Calculated properties

formula	symmetry	case	functional	E$_{surf}$ [J m⁻²]
TiNiGeV(100) slab	Pmn2$_{1}$	4.2 Å thin film	optB88-vdW	1.82